DFT results

1. 1T-silicon ditelluride: rev-vdW-DF2 (remark: doubtful) density of states within about 0.4 eV of the Fermi level 0.431 states/eV per atom
2. laurionite-type HPbOI, (010)-oriented surface, 6.3 Å film: sX-LDA electron affinity 2.6 eV